First-principles data

## BaTb$_2$PdO$_5$ (P4/mbm)
r²SCAN results
r.m.s. amplitude of thermal vibration of Ba along the c-axis at T = 298 K: 0.090 angstrom
rms vibrational amplitude of barium in a direction perpendicular to c at 298 K: 0.080 angstrom
r.m.s. amplitude of thermal vibration of Tb along the c-axis at T = 298 K: 0.066 angstrom
rms vibrational amplitude of terbium in a direction perpendicular to c at 298 K: 0.063 angstrom
r.m.s. amplitude of thermal vibration of Pd along the c-axis at T = 298 K: 0.051 angstrom
rms vibrational amplitude of palladium in a direction perpendicular to c at 298 K: 0.062 angstrom

## Ba$_3$Rh(CN)$_3$ (P6$_3$/m), electrons in the conduction band
HSE06 + SOC results
thermoelectric power at 300 K and a carrier density of 1e+18 cm⁻³: -461 μV K⁻¹
thermoelectric power at 300 K and a carrier density of 1e+19 cm⁻³: -267 μV K⁻¹
thermoelectric power at 300 K and a carrier density of 1e+20 cm⁻³: -102 μV K⁻¹
thermoelectric power at 300 K and a carrier density of 1e+21 cm⁻³: -19 μV K⁻¹

## cubic antiperovskite Ca$_3$AsN
r²SCAN results
remark: without LO-TO splitting
top zone-centre optical mode: 368 cm⁻¹

## Hf3ZrO8 (I-42m)
r²SCAN results
percentage lattice strain Δa/a at 1% volume dilatation: 0.24
axial strain ε$_c$ (%) at a volume strain of 1%: 0.52

## Pt3Ge (I4/mcm), electrons
r2SCAN + SOC results
remark: The undoped crystal's own electrons and holes change the coefficient by 10 μV/K or more up to 10²⁰ per cm³ at 300 K, up to 10²¹ at 600 K and up to 10²¹ at 900 K, and the second set's often at heavier doping and lower temperature too. Those values, of which some even have their sign reversed, hang on the overlap, and on giving electrons and holes the same relaxation time. HSE06 gives these bands no gap
thermoelectric power at 300 K and a carrier density of 1e+18 cm⁻³: 39 μV K⁻¹
thermoelectric power at 300 K and a carrier density of 1e+19 cm⁻³: 37 μV K⁻¹
thermoelectric power at 300 K and a carrier density of 1e+20 cm⁻³: 26 μV K⁻¹
thermoelectric power at 300 K and a carrier density of 1e+21 cm⁻³: -30 μV K⁻¹

## SrCa$_2$S$_3$ (P$\bar{3}$m1), T/K = 300
r²SCAN results
median MFP of heat-carrying phonons: 26 nm
median group speed of heat-conducting phonon modes: 2.8 km/s
median phonon lifetime (heat-carrying modes): 9.6 ps

## CuFeV$_4$O$_{12}$ (C2)
r2SCAN+U results
vibrational Helmholtz energy A$_{vib}$ at 50 K: 71 meV atom⁻¹
vibrational Helmholtz energy A$_{vib}$ at 100 K: 69 meV atom⁻¹
vibrational Helmholtz energy A$_{vib}$ at 200 K: 59 meV atom⁻¹
vibrational Helmholtz energy A$_{vib}$ at 298 K: 41 meV atom⁻¹
vibrational Helmholtz energy A$_{vib}$ at 600 K: -49 meV atom⁻¹
vibrational Helmholtz energy A$_{vib}$ at 1000 K: -221 meV atom⁻¹

## MnGa$_2$TeO$_8$ (Cmmm)
r2SCAN+U results
one-dimensional r.m.s. amplitude of vibration of manganese atoms at 0 K: 0.034 angstrom
one-dimensional r.m.s. amplitude of vibration of gallium atoms at 0 K: 0.036 angstrom
one-dimensional r.m.s. amplitude of vibration of tellurium atoms at 0 K: 0.027 angstrom
one-dimensional r.m.s. amplitude of vibration of oxygen atoms at 0 K: 0.052 angstrom